Calculated properties

| crystal | case | functional | remark | log10 of the barrier-crossing rate constant in s⁻¹ at 25 °C | log10 of the barrier-crossing rate constant in s⁻¹ at 250 °C | log10 of the barrier-crossing rate constant in s⁻¹ at 600 °C |
|---|---|---|---|---|---|---|
| Si(100)-(2×1), with one H on each dimer atom | etch step (*Si)SiF3 → *SiF + SiF2(g) (SiF2 leaving; once the site has reacted with 2 HF), 1.18 nm² cell | transition-state theory on rev-vdW-DF2//r2SCAN+rVV10 | r2SCAN+rVV10 missed its lab check on barriers | -18.4 | -4.7 | 2.6 |